Computed values

1. In5KS8 (C2/m, #12): MPB, on r2SCAN+rVV10 with the gap of HSE06 shortest wavelength with anomalous dispersion in a waveguide 771 nm